Simulation summary

formula, symmetry, system, theory, result
tetragonal YGe2 (yttrium germanide), I4/mmm, -, PET-OMAD-S (machine-learned potential), formation energy -0.47 eV per atom
orthorhombic Ta-Ti-Ir compound TaTiIr10, Pmmm, +2% biaxial strain in the (001) plane, DFT (PBEsol), "density of states within about 0.4 eV of the Fermi level 0.773 states/eV per atom; energy relative to the unstrained cell 19.45 meV/atom; mean in-plane stress, positive in tension 10.93 GPa"
trigonal Fe-Mn-Co-Pt compound FeMnCo2Pt8, P-31m, on the lattice of FeMnCo2Ni8, r2SCAN meta-GGA, mean distance to the nearest neighbour 2.426 Å; mean distance from the Pt site to its 12 nearest neighbours 2.498 Å
Ba3Fe2SnO9, P-3m1, -, BLYP, largest spin moment on one atom 3.142 μB